- Bi(0001) on TiO2(001) (anatase structure): r2SCAN+rVV10 (remark: this method failed a lab check: a work of adhesion's change between two substrates) contact angle 55 degrees
- AuCuMnCr in No. 119: r²SCAN field gradient Vzz (Au) -3.40 ×10²¹ V/m², field gradient's asymmetry (Au) 0.00, quadrupole coupling size (Au) 45.0 MHz, highest NQR line (Au) 22.5 MHz
- HgCu2GeTeSe3 in No. 8: r2SCAN+rVV10 quadrupole coupling size (Hg) 72.9 MHz, highest NQR line (Hg) 40.4 MHz
- silicon diselenide in No. 122, Al(Si) center: r2SCAN+rVV10 with HSE06 band edges (remark: further charges may be stable) relaxation energy (electron capture at charge 0) 0.23 eV, mean phonon energy (electron capture at charge 0) 40 meV, lower bound on the Huang Rhys factor (electron capture at charge 0) 5.7, classical barrier to nonradiative capture (electron capture at charge 0) 6.74 eV, emission peak if radiative (electron capture at charge 0) 2.48 eV, emission width at 300 K (electron capture at charge 0) 0.28 eV
- silver aluminum oxide in No. 194, free carriers (electrons): HSE06 with spin–orbit coupling Seebeck coefficient at 600 K (doping 1e+21 per cm³) -50 μV/K
- ScBi3Se6 in No. 11, free carriers (electrons): HSE06 with spin–orbit coupling Seebeck coefficient at 900 K (doping 1e+21 per cm³) -29 μV/K
- Mo6Fe4Ca3O24 in No. 2: r²SCAN Curie temperature 103 K, mean field temperature 248 K, Curie Weiss temperature 7.8 K, magnon bandwidth 209 meV, spin wave stiffness 67 meV Å², exchange stiffness 0.69 pJ/m
- La6N4Te in Cmcm: r²SCAN states at Fermi level with spin-orbit coupling 0.25 per eV per atom
- Mn3As in I4/mmm: r²SCAN formation energy -0.15 eV per atom
- CdVCe2As2O2 in No. 115: r²SCAN resistivity times mean free path along worst axis 171 ×10⁻¹⁶ Ω m², spin polarisation of current 100 %
- Ba3Au2Si4 in C2/m: r²SCAN field gradient Vzz (Au) 38.6 ×10²¹ V/m², field gradient's asymmetry (Au) 0.23, quadrupole coupling size (Au) 511 MHz, highest NQR line (Au) 258 MHz
- double perovskite MgLa2GeO6, N(O) center, growth conditions most conducive to defect formation: r2SCAN with HSE06 band edges formation energy with Fermi level at valence band top (charge +2) 0.23 eV
- CaCuN in P42/mmc: r²SCAN electron polaron mass 0.25 m_e
- IrCoMnV in No. 47: r²SCAN field gradient Vzz (Mn) -1.08 ×10²¹ V/m²
- FeCoLi2O4 in No. 74: r2SCAN+U volume 8.5 Å³ per atom
- CaAuGe in Imm2: r²SCAN field gradient Vzz (Au) 40.3 ×10²¹ V/m², field gradient's asymmetry (Au) 0.12, quadrupole coupling size (Au) 533 MHz, highest NQR line (Au) 267 MHz
- GaCa6N5 in No. 193, Ga(i) center: r2SCAN with HSE06 band edges (remark: further charges may be stable) zero phonon line (hole capture at charge +2) 0.82 eV
- chalcostibite-type copper antimony diselenide: GW (G0W0@r2SCAN) calculated band gap 1.21 eV [experimental value: optical gap 1.05 eV (orthorhombic, single crystal, solvothermally grown)]
- AgPt2Ca3 in No. 65: r²SCAN field gradient Vzz (Pt) 3.23 ×10²¹ V/m², field gradient's asymmetry (Pt) 0.05, field gradient's asymmetry (Ag) 0.60
- PtV3C in No. 166: r²SCAN reflectance (450 nm) 55 %, reflectance (550 nm) 52 %, reflectance (633 nm) 54 %, reflectance (650 nm) 55 %
- Mg2Y2La in No. 63: r²SCAN plasma frequency 1.85 eV, rms Fermi velocity 2.05 ×10⁵ m/s, resistivity times mean free path 32.6 ×10⁻¹⁶ Ω m², lowest plasma frequency 0.97 eV, highest plasma frequency 2.43 eV, resistivity times mean free path along best axis 19.6 ×10⁻¹⁶ Ω m²
- AuPdSr2 in No. 11: r²SCAN field gradient Vzz (Au) 18.3 ×10²¹ V/m², field gradient's asymmetry (Au) 0.44
- AgGeSiP3 in No. 8, Sb(Ge) center: HSE06 transition level above valence band (0/-1) 0.04 eV, transition level below conduction band (0/-1) 0.27 eV
- IrRh2Ni4Co in No. 10: r²SCAN field gradient's asymmetry (Co) 0.24, field gradient Vzz (Ir) 4.99 ×10²¹ V/m², field gradient's asymmetry (Ir) 0.99